Computed values

HSE06 hybrid DFT gives Cu3 In1 (P-6m2) (remark: doubtful) an electronic density of states near the Fermi level (within about 0.2 eV) of 0.223 states/eV per atom.
DFT (PBEsol) gives Cr1 F6 Rb1 (R-3) (-3.6% biaxial (0001) strain at constant perpendicular cell length) a lowest optical phonon frequency at Γ (imaginary shown as negative) of 72.77 cm⁻¹.
PET-OMAD-S (machine-learned potential) predicts that O6 Sc1 Sn2 Ta1 (Amm2) has a volume of 14 A^3/atom.
DFT (PBEsol) predicts that Heusler ScCu2In ((001)-plane biaxial strain: -1%) has an electronic density of states near the Fermi level (within about 0.2 eV) of 0.366 states/eV per atom, a mean Fermi velocity ⟨vF⟩ of 5.914 10⁵ m/s, an E_strained − E_unstrained of 1.361 meV atom⁻¹ and a mean in-plane normal stress in the tension-positive convention of -1.311 GPa.
DFT (PBEsol) predicts that Cl6 Rb2 Zr1 (R-3) has a low-frequency dielectric constant of 9.
DFT (PBEsol) gives Al3 B2 Ga1 P6 (P3m1) a lowest optical phonon frequency at Γ (imaginary shown as negative) of 59.94 cm⁻¹.
LAK predicts that Ca1 O8 Se1 Zr2 (Cmmm) has a calculated band-gap energy of 2.0 eV.
r2SCAN+rVV10 gives Fe4 Hf1 Pd1 (F-43m) (shear strain of +2.25% between the [110] and [001] directions) an electronic density of states near the Fermi level (within about 0.2 eV) of 0.729 states/eV per atom, a spin polarisation in the vicinity of the Fermi level of -66.89 %, a maximum atom-resolved spin moment of 2.641 μ_B, an E_strained − E_unstrained of 2.036 meV atom⁻¹ and a shear component of the stress tensor of 2.181 GPa.
r2SCAN+rVV10 predicts that ScPdCu (Cmcm) has an electronic density of states near the Fermi level (within about 0.2 eV) of 0.669 states/eV per atom.
r2SCAN meta-GGA gives W2RuPt (P4/mmm) a mean Fermi velocity ⟨vF⟩ of 6.655 10⁵ m/s, a ħω_p (directional average) of 6.340 eV, a ħω_p,ab of 6.476 eV, a Drude plasma frequency for light polarized along c of 6.060 eV, a ρ × λ (directional average) of 9.076 10⁻¹⁶ Ω m² and an in-plane ρ0 × λ (⊥ c) of 8.799 10⁻¹⁶ Ω m².
r2SCAN meta-GGA predicts that Br6 Ti1 Y1 (R3) (remark: doubtful: it includes the strain energy of another functional's geometry) has an energy relative to the composition-weighted average of YBr3 and TiBr3 in their R-3 forms of 31.62 meV atom⁻¹.
DFT (PBEsol) gives I4 K2 Te1 (I4/mmm) a c13 of 2.88 GPa, a c33 of 14.64 GPa, a c44 of 3.12 GPa, a Poisson's ratio (Voigt–Reuss–Hill average) of 0.282, an isotropic aggregate VP of 2.018 km/s and a shear sound speed (polycrystalline) of 1.112 km/s.
HSE06 hybrid DFT gives Ru3 Ti1 (Pm-3m) (at the lattice parameters of TiCo3) a calculated band-gap energy of 0.0 eV.
DFT (PBEsol) predicts that Au3 Rh1 (Pm-3m) has a formation energy per atom of 0.2 eV per atom.
r2SCAN+D4 predicts that As5 Ga4 In1 (I-4m2) has a lowest optical phonon frequency at Γ (imaginary shown as negative) of 51.36 cm⁻¹.
r2SCANh predicts that B1 Mg3 N3 (P6_3/mmc) (+1.5% biaxial (0001) strain at constant perpendicular cell length) has a calculated lowest direct bandgap of 2.382 eV, an E_strained − E_unstrained of 4.269 meV atom⁻¹ and a mean in-plane normal stress in the tension-positive convention of 3.577 GPa.
r2SCAN meta-GGA predicts that Ga4 Hg1 P4 Te1 (R3m) ((0001)-plane biaxial strain: -3.6%) has an electronic density of states near the Fermi level (within about 0.2 eV) of 0.138 states/eV per atom, an E_strained − E_unstrained of 29.93 meV atom⁻¹ and a mean in-plane normal stress in the tension-positive convention of -5.956 GPa.
SOGGA gives MoPt2Ni (P4/mmm) a net spin moment of 0.3 Bohr magnetons per atom.
r2SCAN meta-GGA predicts that Ge1 Ni1 Pd1 (P4/nmm) (-0.5% [001] uniaxial strain) has a unit-cell edge length a of 3.616 Å, a lattice parameter c of 6.183 Å, a ρ of 9.766 g/cm³, a mean NN distance of 2.387 Å, a d_min(Ni–first shell) of 2.354 Å and a longest Ni bond length in the first coordination shell of 2.557 Å. In experiments on unstrained Ge1 Ni1 Pd1 (PbFCl type, P4/nmm), a = 3.595, c = 6.272 Å (X-ray diffraction) and the density is 9.74 g/cm³ (X-ray density, X-ray diffraction).
DFT (PBEsol) gives Al2Sn2Se3S (Fmm2) (-1.5% uniaxial strain along [010]) a volume of 25 A^3/atom.
vdW-DF-C09 predicts that In3Al4Sb7 (R3m) has a hole effective mass (harmonic mean over directions) of 0.096 m₀.
HISS gives Cs1 I4 K2 Tl1 (P2/m) a calculated lowest direct bandgap of 4.563 eV, a G_VRH of 5.60 GPa, a Young's modulus (Voigt–Reuss–Hill average) of 14.50 GPa, a Poisson's ratio (Voigt–Reuss–Hill average) of 0.293, an isotropic aggregate VP of 2.191 km/s and a shear sound speed (polycrystalline) of 1.185 km/s.
PET-OMAD-S (machine-learned potential) predicts that Ti5Ge (Cmmm) (on the lattice of Ti5Sn) (remark: doubtful: it relaxed to a cell whose proportions differ from the given one's by over 8%; without LO-TO splitting) has a highest phonon wavenumber at q = 0 (without LO–TO splitting) of 235 cm⁻¹.
optB86b-vdW predicts that Ba3 Hf2 O7 (I4/mmm) ((100)-plane biaxial strain: -0.75%) has a calculated band-gap energy of 3.6 eV.